a-InGaZnO4 at a low density of 5.53 g/cm³, O atom (bonded to 2 In and 2 Ga; 2.80 Å from the defect) at an O vacancy holding two H (charge 0; as two H on metals; the missing O was bonded to 2 In and 1 Zn; nearest metals In at 2.0 Å, Zn at 2.1 Å, In at 2.1 Å, Zn at 3.6 Å and Zn at 3.6 Å) by r2SCAN (remark: such values missed their lab check; a learned potential made the glass) → ¹⁷O C_Q -2.08 MHz, asymmetry parameter η of the electric field gradient tensor 0.75
a-In–Ga–Zn–O with cation ratio In:Ga:Zn = 3:1:2, O atom (bonded to 2 In and 2 Zn; 2.77 Å from the defect) at an O vacancy holding two H (charge 0; as two H on metals; the missing O was bonded to 4 In; nearest metals In at 1.9 Å, In at 2.2 Å, In at 2.4 Å, In at 2.4 Å and Ga at 3.4 Å) by HSE06 on r2SCAN geometries (remark: such values missed their lab check; a learned potential made the glass) → ¹⁷O C_Q -1.92 MHz
amorphous In-Zn-O with In:Zn = 1:5, O atom (bonded to 1 In and 3 Zn; 3.90 Å from the defect) at an O vacancy (charge +2; the missing O was bonded to 3 In; nearest metals In at 2.1 Å, In at 2.3 Å, In at 2.9 Å, Zn at 2.9 Å and Zn at 3.1 Å) by r2SCAN (remark: such values missed their lab check; a learned potential made the glass; includes a lasting rearrangement of the glass) → ¹⁷O C_Q 2.70 MHz, asymmetry parameter η of the electric field gradient tensor 0.36
a-In–Ga–Zn–O with cation ratio In:Ga:Zn = 1:3:2, O atom (bonded to 2 In and 2 Ga; to 1 In and 2 Ga without the defect; 3.92 Å from the defect) at an O vacancy holding one H (charge +1; as H on metal; the missing O was bonded to 3 Ga; nearest metals Ga at 1.7 Å, Ga at 2.0 Å, Ga at 2.2 Å, Ga at 3.5 Å and Ga at 3.5 Å) by r2SCAN (remark: such values missed their lab check; a learned potential made the glass) → ¹⁷O C_Q 2.15 MHz, asymmetry parameter η of the electric field gradient tensor 0.64